Computed values

According to r2SCAN, Ba₇EuIr₂O₁₂ [R32, #155] has a total magnetic moment per atom of 0.00 Bohr magnetons per atom. According to r2SCAN, WMn₂Pd₉ [P4/mmm, #123] has a total magnetic moment per atom of 0.00 Bohr magnetons per atom. At the r2SCAN level, ScTi4Se8 [C2] shows a total magnetic moment per atom of 0.00 Bohr magnetons per atom. According to r2SCAN, Eu2H5 [I41/amd] has a total magnetic moment per atom of 1.86 Bohr magnetons per atom. At the r2SCAN level, Ba₂UO₃N [Immm, #71] shows a total magnetic moment per atom of 0.00 Bohr magnetons per atom. According to r2SCAN+U, fluorite UO₂ has a total magnetic moment per atom of 0.00 Bohr magnetons per atom. At the r2SCAN level, Ca₅Ge₃O [I4/mcm, #140] shows a total magnetic moment per atom of 0.00 Bohr magnetons per atom. At the r2SCAN level, Ni₈In₂As [P4/mmm, #123] shows a total magnetic moment per atom of 0.05 Bohr magnetons per atom. At the r2SCAN level, BaZn₂F₇ [Cmmm, #65] shows a total magnetic moment per atom of 0.10 Bohr magnetons per atom. At the r2SCAN+rVV10 level, NaGdTe₄ [P4/nbm, #125] shows a total magnetic moment per atom of 0.00 Bohr magnetons per atom. According to r2SCAN, Sc₁₀Si₃As₃ [P6̄2m, #189] has a total magnetic moment per atom of 0.00 Bohr magnetons per atom. At the r2SCAN level, Chevrel-phase UMo₆S₈ shows a total magnetic moment per atom of 0.15 Bohr magnetons per atom. At the r2SCAN level, CoRh₂Pt₆ [Fmmm, #69] shows a total magnetic moment per atom of 0.64 Bohr magnetons per atom. According to r2SCAN, CrNiRh₂ [P4/mmm, #123] has a total magnetic moment per atom of 0.19 Bohr magnetons per atom. At the r2SCAN+rVV10 level, Zr₃NbSe₈ [R3̄m, #166] shows a total magnetic moment per atom of 0.00 Bohr magnetons per atom. According to r2SCAN, Ni3VTe2Se2 [Cmm2] has a total magnetic moment per atom of 0.33 Bohr magnetons per atom. At the r2SCAN level, Y₃Co₂Si₄ [C2/m, #12] shows a total magnetic moment per atom of 0.00 Bohr magnetons per atom. At the r2SCAN+U level, Mn₂Ga₄O₉ [C2/c, #15] shows a total magnetic moment per atom of 0.00 Bohr magnetons per atom. According to r2SCAN, Ca₂PdScO₆ [P2₁/c, #14] has a total magnetic moment per atom of 0.10 Bohr magnetons per atom. According to r2SCAN, La2Cu2O5 [P42/m] has a total magnetic moment per atom of 0.00 Bohr magnetons per atom. At the r2SCAN level, Nb₂Fe₃Al [P6₃/mmc, #194] shows a total magnetic moment per atom of 0.00 Bohr magnetons per atom. At the r2SCAN level, CaCuTi(PO₄)₃ [R3c, #161] shows a total magnetic moment per atom of 0.00 Bohr magnetons per atom. At the r2SCAN level, YFe2AlC [Cmcm] shows a total magnetic moment per atom of 0.00 Bohr magnetons per atom. At the r2SCAN level, Ce₅Tl₃ [I4/mcm, #140] shows a total magnetic moment per atom of 0.83 Bohr magnetons per atom. At the r2SCAN level, RbEuCr₂O₈ [C2/m, #12] shows a total magnetic moment per atom of 0.50 Bohr magnetons per atom. At the r2SCAN+rVV10 level, K2Au2USe4 [C2/m] shows a total magnetic moment per atom of 0.22 Bohr magnetons per atom. According to r2SCAN, NaBiPd2F8 [I422] has a total magnetic moment per atom of 0.00 Bohr magnetons per atom. According to r2SCAN, VIrPd2 [Amm2] has a total magnetic moment per atom of 0.00 Bohr magnetons per atom. According to r2SCAN, Ti₂V₂Ir [I4/mmm, #139] has a total magnetic moment per atom of 0.00 Bohr magnetons per atom. According to r2SCAN+rVV10, K₂LiPuCl₆ [P2₁/c, #14] has a total magnetic moment per atom of 0.50 Bohr magnetons per atom. At the r2SCAN level, Cs₂Sr₂PuO₆ [C2/m, #12] shows a total magnetic moment per atom of 0.18 Bohr magnetons per atom. According to r2SCAN, CoNi2GeH [P4/mmm] has a total magnetic moment per atom of 0.00 Bohr magnetons per atom.